Calculated properties

## orthorhombic Fe$_2$Pd in Cmcm
r2SCAN results
volume: 13 Å³/atom

## Rb4Bi3SbF16 in P1
PBEsol results
volume: 16 Å³/atom